Computed values

CaLa₄Pt₄ in I4/m by r2SCAN → ratio of absorption cross-section to particle volume for a small sphere suspended in water at wavelengths of 400 to 700 nm 25 μm²/μm³, ratio of absorption cross-section to particle volume for a small sphere suspended in water at wavelengths of 700 to 1350 nm 5.4 μm²/μm³
TiZnGa₂ in P4/mmm by r2SCAN → ratio of absorption cross-section to particle volume for a small sphere suspended in water at wavelengths of 400 to 700 nm 11 μm²/μm³, ratio of absorption cross-section to particle volume for a small sphere suspended in water at wavelengths of 700 to 1350 nm 6.0 μm²/μm³
CaZn₂Al₆ in P4/mmm by r2SCAN → ratio of absorption cross-section to particle volume for a small sphere suspended in water at wavelengths of 400 to 700 nm 6.4 μm²/μm³, ratio of absorption cross-section to particle volume for a small sphere suspended in water at wavelengths of 700 to 1350 nm 2.2 μm²/μm³
Mo₃Al₂GeSi₃ in C2 by r2SCAN → ratio of absorption cross-section to particle volume for a small sphere suspended in water at wavelengths of 400 to 700 nm 7.0 μm²/μm³, ratio of absorption cross-section to particle volume for a small sphere suspended in water at wavelengths of 700 to 1350 nm 2.4 μm²/μm³
Sc2Rh3Al in P4/mmm by r2SCAN → ratio of absorption cross-section to particle volume for a small sphere suspended in water at wavelengths of 400 to 700 nm 20 μm²/μm³, ratio of absorption cross-section to particle volume for a small sphere suspended in water at wavelengths of 700 to 1350 nm 6.2 μm²/μm³
ScFeNiAl in F-43m by r2SCAN → ratio of absorption cross-section to particle volume for a small sphere suspended in water at wavelengths of 400 to 700 nm 18 μm²/μm³, ratio of absorption cross-section to particle volume for a small sphere suspended in water at wavelengths of 700 to 1350 nm 5.5 μm²/μm³
LaNi₂Zn₁₀ in Fmmm by r2SCAN → ratio of absorption cross-section to particle volume for a small sphere suspended in water at wavelengths of 400 to 700 nm 14 μm²/μm³, ratio of absorption cross-section to particle volume for a small sphere suspended in water at wavelengths of 700 to 1350 nm 4.3 μm²/μm³
Sr2In3Ge in Pmm2 by r2SCAN → ratio of absorption cross-section to particle volume for a small sphere suspended in water at wavelengths of 400 to 700 nm 12 μm²/μm³, ratio of absorption cross-section to particle volume for a small sphere suspended in water at wavelengths of 700 to 1350 nm 7.6 μm²/μm³
Nb₂V₃Al in P6₃/mmc by r2SCAN → ratio of absorption cross-section to particle volume for a small sphere suspended in water at wavelengths of 400 to 700 nm 12 μm²/μm³, ratio of absorption cross-section to particle volume for a small sphere suspended in water at wavelengths of 700 to 1350 nm 4.0 μm²/μm³
Ti₂Pd₃Pt in Cmmm by r2SCAN → ratio of absorption cross-section to particle volume for a small sphere suspended in water at wavelengths of 400 to 700 nm 9.5 μm²/μm³, ratio of absorption cross-section to particle volume for a small sphere suspended in water at wavelengths of 700 to 1350 nm 3.8 μm²/μm³
Hf₆MoPt in I4/mmm by r2SCAN → ratio of absorption cross-section to particle volume for a small sphere suspended in water at wavelengths of 400 to 700 nm 13 μm²/μm³, ratio of absorption cross-section to particle volume for a small sphere suspended in water at wavelengths of 700 to 1350 nm 5.7 μm²/μm³
Ti₂W₃Si₄ in P2₁/c by r2SCAN → ratio of absorption cross-section to particle volume for a small sphere suspended in water at wavelengths of 400 to 700 nm 17 μm²/μm³, ratio of absorption cross-section to particle volume for a small sphere suspended in water at wavelengths of 700 to 1350 nm 5.3 μm²/μm³
ZrPd₆Al₅ in Cmmm by r2SCAN → ratio of absorption cross-section to particle volume for a small sphere suspended in water at wavelengths of 400 to 700 nm 20 μm²/μm³, ratio of absorption cross-section to particle volume for a small sphere suspended in water at wavelengths of 700 to 1350 nm 6.0 μm²/μm³
MgZn₄In in F-43m by r2SCAN → ratio of absorption cross-section to particle volume for a small sphere suspended in water at wavelengths of 400 to 700 nm 4.0 μm²/μm³, ratio of absorption cross-section to particle volume for a small sphere suspended in water at wavelengths of 700 to 1350 nm 0.79 μm²/μm³
Ta4SiB in P4/mcc by r2SCAN → ratio of absorption cross-section to particle volume for a small sphere suspended in water at wavelengths of 400 to 700 nm 11 μm²/μm³, ratio of absorption cross-section to particle volume for a small sphere suspended in water at wavelengths of 700 to 1350 nm 4.4 μm²/μm³
Ca₃Bi₄ in Cmcm by r2SCAN+rVV10 → ratio of absorption cross-section to particle volume for a small sphere suspended in water at wavelengths of 400 to 700 nm 15 μm²/μm³, ratio of absorption cross-section to particle volume for a small sphere suspended in water at wavelengths of 700 to 1350 nm 5.7 μm²/μm³
AgGa in R-3m by r2SCAN → ratio of absorption cross-section to particle volume for a small sphere suspended in water at wavelengths of 400 to 700 nm 7.2 μm²/μm³, ratio of absorption cross-section to particle volume for a small sphere suspended in water at wavelengths of 700 to 1350 nm 2.3 μm²/μm³
Ag₃Au in Pmmm by r2SCAN → ratio of absorption cross-section to particle volume for a small sphere suspended in water at wavelengths of 400 to 700 nm 45 μm²/μm³, ratio of absorption cross-section to particle volume for a small sphere suspended in water at wavelengths of 700 to 1350 nm 0.72 μm²/μm³
CaIrIn2Ga2 in Pmma by r2SCAN → ratio of absorption cross-section to particle volume for a small sphere suspended in water at wavelengths of 400 to 700 nm 10 μm²/μm³, ratio of absorption cross-section to particle volume for a small sphere suspended in water at wavelengths of 700 to 1350 nm 3.9 μm²/μm³
Mg₃Si₂ in P4₃2₁2 by r2SCAN → ratio of absorption cross-section to particle volume for a small sphere suspended in water at wavelengths of 400 to 700 nm 9.5 μm²/μm³, ratio of absorption cross-section to particle volume for a small sphere suspended in water at wavelengths of 700 to 1350 nm 3.2 μm²/μm³
Ba₂MgGa₄Ge₃ in P-4m2 by r2SCAN → ratio of absorption cross-section to particle volume for a small sphere suspended in water at wavelengths of 400 to 700 nm 13 μm²/μm³, ratio of absorption cross-section to particle volume for a small sphere suspended in water at wavelengths of 700 to 1350 nm 4.2 μm²/μm³
TiVCr in I4mm by r2SCAN → ratio of absorption cross-section to particle volume for a small sphere suspended in water at wavelengths of 400 to 700 nm 9.8 μm²/μm³, ratio of absorption cross-section to particle volume for a small sphere suspended in water at wavelengths of 700 to 1350 nm 4.5 μm²/μm³
SrLaGa in Pnma by r2SCAN → ratio of absorption cross-section to particle volume for a small sphere suspended in water at wavelengths of 400 to 700 nm 17 μm²/μm³, ratio of absorption cross-section to particle volume for a small sphere suspended in water at wavelengths of 700 to 1350 nm 3.9 μm²/μm³
BaSrIn in I4mm by r2SCAN → ratio of absorption cross-section to particle volume for a small sphere suspended in water at wavelengths of 400 to 700 nm 38 μm²/μm³, ratio of absorption cross-section to particle volume for a small sphere suspended in water at wavelengths of 700 to 1350 nm 8.2 μm²/μm³
PrPt₅ in P6/mmm by r2SCAN → ratio of absorption cross-section to particle volume for a small sphere suspended in water at wavelengths of 400 to 700 nm 13 μm²/μm³, ratio of absorption cross-section to particle volume for a small sphere suspended in water at wavelengths of 700 to 1350 nm 4.0 μm²/μm³
IrNb3S8 in C2/m by r2SCAN+rVV10 → ratio of absorption cross-section to particle volume for a small sphere suspended in water at wavelengths of 400 to 700 nm 13 μm²/μm³, ratio of absorption cross-section to particle volume for a small sphere suspended in water at wavelengths of 700 to 1350 nm 7.6 μm²/μm³
Ba₂Zn₃AlSn₄ in P-4m2 by r2SCAN → ratio of absorption cross-section to particle volume for a small sphere suspended in water at wavelengths of 400 to 700 nm 12 μm²/μm³, ratio of absorption cross-section to particle volume for a small sphere suspended in water at wavelengths of 700 to 1350 nm 5.2 μm²/μm³
MnPd₆Sn in P4/mmm by r2SCAN → ratio of absorption cross-section to particle volume for a small sphere suspended in water at wavelengths of 400 to 700 nm 14 μm²/μm³, ratio of absorption cross-section to particle volume for a small sphere suspended in water at wavelengths of 700 to 1350 nm 4.9 μm²/μm³
Cr3Si-type Nb₃Si by r2SCAN → ratio of absorption cross-section to particle volume for a small sphere suspended in water at wavelengths of 400 to 700 nm 11 μm²/μm³, ratio of absorption cross-section to particle volume for a small sphere suspended in water at wavelengths of 700 to 1350 nm 3.8 μm²/μm³
BaAgZnBi₂ in I-4m2 by r2SCAN+rVV10 → ratio of absorption cross-section to particle volume for a small sphere suspended in water at wavelengths of 400 to 700 nm 12 μm²/μm³, ratio of absorption cross-section to particle volume for a small sphere suspended in water at wavelengths of 700 to 1350 nm 7.4 μm²/μm³
LaY4Mg in P4/mmm by r2SCAN → ratio of absorption cross-section to particle volume for a small sphere suspended in water at wavelengths of 400 to 700 nm 19 μm²/μm³, ratio of absorption cross-section to particle volume for a small sphere suspended in water at wavelengths of 700 to 1350 nm 5.8 μm²/μm³
YAu₃Al₂ in Cmmm by r2SCAN → ratio of absorption cross-section to particle volume for a small sphere suspended in water at wavelengths of 400 to 700 nm 17 μm²/μm³, ratio of absorption cross-section to particle volume for a small sphere suspended in water at wavelengths of 700 to 1350 nm 7.0 μm²/μm³